First-principles data

In the lab, unstrained NbN (δ, cubic, Fm-3m) shows a band gap of 0 eV (a metal, no gap). Within HSE06, WC-type niobium mononitride ((10-10)-plane biaxial strain: -2%) is found to have a calculated VBM–CBM gap of 0.00 eV. Re3S5Te in No. 8 was studied in HSE06+D3(BJ), where its calculated VBM–CBM gap equals 0.00 eV. Within r2SCAN, Li4NF in No. 166 is found to have a calculated VBM–CBM gap of 1.30 eV. Within PBEsol+SOC, La2GaCoO6 in No. 148 is found to have a calculated VBM–CBM gap of 0.60 eV.